Within RPBE on r²SCAN geometries, vacancy-mediated migration of Cd in Nb4N3 (space group No. 139) (on the Nb sublattice, in a pair with one Nb vacancy) (remark: not checked against measurements) is found to have a solute–vacancy binding energy (positive = attractive) of 0.34 eV. Ag on Zr's site in PbZrO3 (space group Pbam) was studied in HSE06, where its distance between Ag and its nearest neighbor O in the -2 charge state equals 2.14 Å, its off-center distance of the Ag dopant, charge state -2 equals 0.07 Å, its distance between Ag and its nearest neighbor O in the -3 charge state equals 2.20 Å and its off-center distance of the Ag dopant, charge state -3 equals 0.64 Å.